With M06-SX, we obtain for Ca6SeTe2S3 in C2 (remark: doubtful: it includes the strain energy of another functional's geometry) a mixing energy relative to Ca6SeTe5 and Ca6SeS5 in the C2/m structure of 47.58 meV atom⁻¹.